tetragonal Ca2SeF2 (space group I4/mmm) / r2SCAN+D3(BJ) / highest zone-centre vibration of the computed cell 406.6 cm⁻¹
monoclinic Li2HF (space group C2/m) / DFT (PBEsol) / bulk modulus 53 GPa
monoclinic ordered Y3Al0.5Ga0.5Se2 (space group C2/m), +1.5% biaxial strain parallel to (001) / DFT-LDA / volume 23.4 Å³ per atom
hexagonal CoGeN2 (space group P63/mmc) / r2SCAN meta-GGA / formation energy 0.40 eV per atom
tetragonal CaZrPt2Al (space group I-4m2) / r2SCAN+SOC / density of states within about 0.2 eV of the Fermi level 0.700 states/eV per atom
tetragonal AlZn (space group I41/amd) / SG4 / density of states within about 0.2 eV of the Fermi level 0.311 states/eV per atom / mean Fermi velocity 15.03 10⁵ m/s / Drude plasma energy (mean over directions) 11.52 eV / Drude plasma energy (in the basal plane) 11.72 eV / Drude plasma energy (along c) 11.11 eV / resistivity times mean free path, ρλ (mean over directions) 5.980 10⁻¹⁶ Ω m²
orthorhombic IST (space group Immm), at 2 GPa / r2SCAN meta-GGA / lowest optical phonon at the zone centre (negative if imaginary) 49.99 cm⁻¹
tetragonal Cu2ZnGeTe4 (space group I-4), -1% axial strain in the [100] direction / r2SCAN meta-GGA (remark: without LO-TO splitting) / highest zone-center phonon frequency 215 cm⁻¹
Zr4TiGa (space group P4/mmm) / DFT (PBEsol) / elastic constant C33 133.9 GPa / elastic constant C44 46.32 GPa / Drude plasma energy (mean over directions) 4.192 eV / Drude plasma energy (in the basal plane) 4.643 eV / Drude plasma energy (along c) 3.099 eV / resistivity times mean free path, ρλ (mean over directions) 10.24 10⁻¹⁶ Ω m²
Ta8Ge3C (space group P422) / DFT (PBEsol) / lowest optical phonon at the zone centre (negative if imaginary) 72.10 cm⁻¹
orthorhombic BeZn3Se3Te (space group Pmm2) / PET-OMAD-S (machine-learned potential) / volume 22.3 Å³ per atom
tetragonal Ga2SiS (space group I-42d) / DD-PBE0 / computed band gap 1.86 eV
tetragonal Ti3Mo2Ni (space group P4/mmm), at the lattice parameters of Ti3Mo2Al / DFT-LDA / computed band gap 0.00 eV
rhombohedral lanthanum chromite (space group R-3c) / PBEsol+DMFT (remark: not the ground state) / largest lasting moment of a d shell in the paramagnet 2.879 μB / largest instantaneous moment of a d shell 3.026 μB
rhombohedral ordered Sn0.9Si0.1 (space group R3m), under biaxial strain of +3% in the (0001) plane, other dimensions fixed / r2SCAN meta-GGA / density of states within about 0.2 eV of the Fermi level 0.059 states/eV per atom / energy relative to the unstrained cell 19.76 meV/atom / mean in-plane stress, positive in tension 2.913 GPa
cubic AgSn2 (space group Fm-3m) / DFT-LDA / formation energy 0.00 eV per atom
trigonal LaMnSbO6 (space group P312), -1% biaxial strain parallel to (10-10) / HSE06 hybrid DFT / largest spin moment on one atom 2.747 μB / energy relative to the unstrained cell 2.040 meV/atom / mean in-plane stress, positive in tension -2.503 GPa
cubic MgLu3O (space group Pm-3m) / MACE-MPA-0 (machine-learned potential) / shear modulus (Hill average) 37.33 GPa / Young's modulus (Hill average) 97.03 GPa / elastic constant C11 109.3 GPa / elastic constant C12 66.52 GPa / elastic constant C44 54.19 GPa / Poisson's ratio (Hill average) 0.300
tetragonal Ca2AsCl (space group P4/mmm) / r2SCAN meta-GGA / lowest optical phonon at the zone centre (negative if imaginary) 88.25 cm⁻¹
Na6OTe2 (space group Fm-3m) / MACE-MPA-0 (machine-learned potential) / longitudinal speed of sound in a polycrystal 3.776 km/s / transverse speed of sound in a polycrystal 2.170 km/s / elastic Debye temperature 245.0 K
HfSn2S6 (space group R-3), at 0.5 GPa / rVV10 / volume 23.3 Å³ per atom
rhombohedral LiAgPb2I6 (space group R3), at 4 GPa / HSE06 hybrid DFT / computed band gap 3.21 eV
FeGe2 (space group I4/mcm), +2.4% biaxial strain in the (110) plane / HSE06 hybrid DFT (remark: doubtful; without LO-TO splitting) / highest zone-center phonon frequency 223 cm⁻¹
cubic MgScPtRh (space group F-43m) / PET-MAD-S 1.6 (machine-learned potential) / shear modulus (Hill average) 42.46 GPa / Young's modulus (Hill average) 114.6 GPa / elastic constant C11 152.9 GPa / elastic constant C12 113.7 GPa / elastic constant C44 70.78 GPa / Poisson's ratio (Hill average) 0.349
InSnAs (space group F-43m) / PET-OMat-S (machine-learned potential) (remark: without LO-TO splitting) / highest zone-center phonon frequency 94 cm⁻¹
monoclinic ordered Mg0.4Zn0.6O (space group Cm) / DFT (PBEsol) / bulk modulus 134 GPa
KGaTe2 (space group I4/mcm) / SCAN / computed band gap 0.98 eV
tetragonal BaSrCa2P2O (space group I4mm) / HSE06 hybrid DFT / computed band gap 1.49 eV
monoclinic CsVTe2 (space group C2/c) / HSE06 hybrid DFT / computed band gap 0.67 eV
tetragonal La2IrGaSb (space group P4/mmm) / MACE-MPA-0 (machine-learned potential) / volume 29.8 Å³ per atom
cubic ordered Zr0.5Ti0.5Mn2 (space group F-43m) / r2SCAN meta-GGA (remark: doubtful) / density of states within about 0.2 eV of the Fermi level 0.822 states/eV per atom / spin polarisation near the Fermi level 69.07 % / largest spin moment on one atom 1.816 μB
Mg5ZnO6 (space group P-4m2), at 1.5 GPa / DD-r2SCANH / computed band gap 5.94 eV